Calculated properties

Compound	System	Method	Remark	Result
the reaction Mo(C6H6)2* → Mo(cyclo[CCHCHCHCHCH])(C6H6)* + H* on Mo/N-terminated β-Mo2N(001)	-	rev-vdW-DF2	-	C–H distance in the transition state, breaking bond 1.56 Å; transition-state imaginary-mode wavenumber with immobile slab atoms, sign dropped 948 1/cm; Bader charge on the adsorbate in the transition state (net) -0.76 e; ZPE correction to the forward barrier -0.12 eV
palladium cluster containing 2 atoms on alpha-cristobalite SiO2(101), single silanol density 4.9 per nm²	minimum-energy configuration found, non-reacted with the surface	rev-vdW-DF2	the same calculation in r2SCAN+rVV10 missed its lab check	binding energy per atom relative to isolated adatoms (positive = bound) 0.26 eV; E_(N−1) + E_1 − E_N (adsorbed clusters and isolated adatom) 0.53 eV; energy per atom relative to the bulk metal 2.61 eV; energy released per atom on forming the adsorbed cluster from free gas-phase atoms (positive if exothermic) 1.42 eV
the reaction Ru(CH2CHCHCH2)(PhEt)* → Ru(cyclo[C(CHCH3)CHCHCHCHCH])(CH2CHCHCH2)* + H* on Ru(0001) precovered with 7.5 NH per nm²	1.59 nm² cell, PhEt: ethylbenzene	harmonic transition-state theory on RPBE//rev-vdW-DF2	may be too fast, as any rise to the separated fragments isn't counted	base-10 logarithm of the reaction probability per incident gas molecule at 300 °C, if not blocked by the layer -32.6
gaseous La(CF3)2	name: bis(trifluoromethyl)lanthanum	binary-encounter-Bethe (BEB) theory on Hartree-Fock orbitals with an ωB97M-V threshold	not checked against measurements; Hartree-Fock's electronic state may differ from DFT's	total electron impact ionisation cross-section at 8 eV 0.732 Å²; total electron impact ionisation cross-section at 10 eV 1.34 Å²; total electron impact ionisation cross-section at 12 eV 1.80 Å²; total electron impact ionisation cross-section at 15 eV 2.61 Å²; total electron impact ionisation cross-section at 20 eV 3.97 Å²; total electron impact ionisation cross-section at 30 eV 7.36 Å²
a-In–Ga–Zn–O with cation ratio In:Ga:Zn = 2:1:1	Ga atom (bonded to 4 O; 2.96 Å from the defect) at interstitial H (charge -1; as a hydroxyl; nearest metals Zn at 2.5 Å, Zn at 2.6 Å, Ga at 2.7 Å, In at 2.8 Å and Ga at 3.0 Å)	LAK on r2SCAN geometries	such values missed their lab check; a learned potential made the glass; the structure isn't a minimum in HSE06; metals trap two of the electrons, and in HSE06 such forms are almost never as stable as charge +1; includes a lasting rearrangement of the glass	⁷¹Ga quadrupole coupling C_Q (eQV_zz/h) 12.0 MHz
ZnO (hexagonal, P63mc) with 2.78% Ta occupancy on the Zn site (1.2×10²¹ cm⁻³)	periodic impurity array (q = 0), undoped r2SCAN latt. params., site sym. 3m, w/o SOC	TASK on r2SCAN geometries	not checked against measurements; its carriers are neither clearly free nor bound	VBM shift upon doping, with host-core alignment -0.027 eV; spectral weight retained by the valence band edge 77 %; percentage contribution of tantalum to the valence band maximum (VBM) 0.1 %
gas-phase dissociation SiMe2Ph⁺ → SiMePh⁺ + CH3	-	ωB97M-V//ωB97X-D3(BJ)	not checked against measurements	0 K dissociation energy 4.24 eV
sapphire (Al2O3)	C substitutional on O (C_O), q = -1, S = 1/2, n_def = 1 × 10²⁰ cm⁻³, no scattering by free electrons or holes	PBEsol (partly with r2SCAN force constants) + T-matrix and Boltzmann transport	the same calculation in r2SCAN missed its lab check on dopants that give free carriers; the defect's scattering is probably a little low; leaves out scattering by the defect's spin or reorientation	κ_L (⊥ c, 300 K) 33.7 W/m·K; lattice thermal conductivity along the c axis at 300 K 34.5 W/m·K